Computed values

## HfZrO$_4$ (HZO) (space group Pc, monoclinic), Sc dopant on a Hf site neighboring a Sr dopant on a Hf site, spin-1/2 center of approximate C1 symmetry in the 0 charge state, polar o-phase, Hf and Zr ordered on alternate (001) planes
DFT-HSE06 results
remark: a lower, rearranged state exists
combined contribution of all hafnium atoms to the net spin magnetisation: -0.02 electrons
combined contribution of all oxygen atoms to the net spin magnetisation: 1.00 electrons
combined contribution of all scandium atoms to the net spin magnetisation: 0.00 electrons
combined contribution of all strontium atoms to the net spin magnetisation: 0.02 electrons
combined contribution of all zirconium atoms to the net spin magnetisation: -0.01 electrons